Calculated properties

When Co₃Si (P6₃/mmc) (no spin) is calculated with DFT-r2SCAN (remark: doubtful: it includes the strain energy of another functional's geometry), the energy relative to the ferromagnetic start is 72.15 meV per Co atom. We ran DFT-PBEsol on fcc Co (spins alternating (111) planes) (remark: doubtful) and found that its energy relative to the ferromagnetic start is 175.1 meV per Co atom. We ran LAK on CaCoSi₂O₆ pyroxene (no spin) (remark: doubtful: it includes the strain energy of another functional's geometry) and found that its energy relative to the ferromagnetic start is 1434 meV per Co atom. When BaCoSO (Cmcm) (no spin) is calculated with DFT-PBEsol (remark: doubtful), the energy relative to the ferromagnetic start is 111.0 meV per Co atom. We ran vdW-DF-cx on shandite Co₃Sn₂S₂ (no spin) (remark: doubtful: the smearing may have much effect on the result) and found that its energy relative to the ferromagnetic start is 3.97 meV per Co atom. When Co₈Sb₃As (P4mm) (no spin) is calculated with optB86b-vdW (remark: doubtful: it includes the strain energy of another functional's geometry), the energy relative to the ferromagnetic start is 18.18 meV per Co atom. When Co₃InN (Pm3̄m) (no spin) is calculated with DFT (LDA) (remark: doubtful: it includes the strain energy of another functional's geometry), the energy relative to the ferromagnetic start is 14.10 meV per Co atom. When CoAl (R3̄m) (spins alternating (0001) planes) is calculated with DFT-PBE (remark: doubtful: it includes the strain energy of another functional's geometry), the energy relative to the ferromagnetic start is -8.47 meV per Co atom. When L10 CoPt (no spin) is calculated with DFT-PBE (remark: doubtful: it includes the strain energy of another functional's geometry), the energy relative to the ferromagnetic start is 331.0 meV per Co atom. When melilite-type Ba₂CoSi₂O₇ (no spin) is calculated with DFT-r2SCAN (remark: doubtful: it includes the strain energy of another functional's geometry), the energy relative to the ferromagnetic start is 2306 meV per Co atom. When Co₇Si₄ (P6̄m2) (no spin) is calculated with DFT (LDA) (remark: doubtful: it includes the strain energy of another functional's geometry), the energy relative to the ferromagnetic start is -5.43 meV per Co atom. We ran DFT-PBEsol on CoAg₂Al (P3m1) (spins alternating (0001) planes) (remark: doubtful: it includes the strain energy of another functional's geometry) and found that its energy relative to the ferromagnetic start is -0.99 meV per Co atom. When Co₅Pd (Cm) (no spin) is calculated with DFT-r2SCAN (remark: doubtful: it includes the strain energy of another functional's geometry), the energy relative to the ferromagnetic start is 618.3 meV per Co atom. We ran DFT (LDA) on Co₂Si (Fm3̄m) (no spin) (remark: doubtful: it includes the strain energy of another functional's geometry) and found that its energy relative to the ferromagnetic start is 0.81 meV per Co atom. When Lu2CoIn3 (P63/mmc) (no spin) is calculated with DFT-PBE (remark: doubtful: it includes the strain energy of another functional's geometry), the energy relative to the ferromagnetic start is 0.40 meV per Co atom. When ThCr2Si2-type BaCo₂As₂ (I4/mmm) (spins alternating (110) planes) is calculated with DFT (LDA) (remark: doubtful: it includes the strain energy of another functional's geometry), the energy relative to the ferromagnetic start is -1.76 meV per Co atom. We ran DFT-PBEsol on Sr₃MgCoO₆ (R3̄c) (no spin) and found that its energy relative to the ferromagnetic start is 120.8 meV per Co atom. When NbWCo₆ (P6̄m2) (spins alternating (0001) planes) is calculated with DFT (LDA) (remark: doubtful: it includes the strain energy of another functional's geometry), the energy relative to the ferromagnetic start is -3.91 meV per Co atom. We ran RPBE on LiCo3C (Pm-3m) (no spin) (remark: doubtful: it includes the strain energy of another functional's geometry) and found that its energy relative to the ferromagnetic start is 51.72 meV per Co atom. We ran DFT-PBEsol on CoAg (P6̄m2) (no spin) and found that its energy relative to the ferromagnetic start is 321.6 meV per Co atom.